Be₂Pr₂GeO₇ (No. 113), (100) surface plane, 3.8 Å thin film by DFT-PBEsol (remark: not the ground state) → E_vac − E_VBM 3.1 eV
UNi₄Zn (No. 216), substitutional Li impurity at the Zn site, 1 out of 4 by PBEsol+SOC → substitution energy 0.5 eV
Sc₆SnPbS (No. 156) by SOGGA → cell volume per atom 21 Å3/atom
Nb₁₄MoRh (No. 123), substitutional Ta impurity at the Nb site (site 1 of 5), 1 out of 28 by DFT-HSE06 → density of states N(E) averaged over approximately EF ± 0.4 eV 0.860 states/eV per atom
ordered Sb₂S₀.₅Te₂.₅ (No. 8), 2D sheet, thickness of 2 layers by HSE06+D3 → cleavage energy Ecl 0.3 J/m^2
ZrNbGa (P4/nmm), neutral Nb vacancy, 24-atom cell by DFT-PBEsol → density of states N(E) averaged over approximately EF ± 0.4 eV 0.835 states/eV per atom
Hf₄ZnGaN₂ (No. 187), substitutional Hg impurity at the Zn site, 1 out of 4 by BEEF-vdW → density of states N(E) averaged over approximately EF ± 0.4 eV 0.329 states/eV per atom
Ga₅As₃Se₃ (No. 25) by DFT-HSE06 → bulk modulus B0 49 GPa
BaZn2AlGe (I4mm), (100) surface, 11.1 Å film by DFT-HSE06 → work function φ 3.3 eV
CaCu₆Al₆ (No. 12), neutral Al-on-Cu antisite defect (site 1 of 2), 26-atom simulation cell, with respect to the elemental phases by AM05 (remark: doubtful: it includes the strain energy of another functional's geometry) → formation enthalpy 0.0 eV
CuP₂BiSe₆ (No. 148) by r²SCAN+D3(BJ) → directional harmonic mean hole mass ⟨1/mh*⟩⁻¹ 0.968 m_e
RbFeS2 (Immm), Mn substituting for Fe, 1 in 8 by DFT (LDA) (remark: doubtful: it includes the strain energy of another functional's geometry) → substitution energy -0.2 eV
Sr₂CuGaO₃S (No. 129), substitutional Sn impurity at the Ga site, 25% Sn-doped by DFT (LDA) (remark: doubtful) → net spin magnetic moment per cell 0.200 μB, largest single-site spin moment (m_max) 0.058 μB
Ti₂ZrMoTe₈ (No. 10) by HISS (remark: not the ground state) → total magnetic moment per atom 0.2 μ_B/atom
TaNbCr₂Mo₈ (No. 12) by DFT-r2SCAN → cell volume per atom 15 Å3/atom
V2MnCo9 (P4/mmm) by DFT-PBEsol → lattice parameter along the a axis 3.454 Å, c 10.38 Å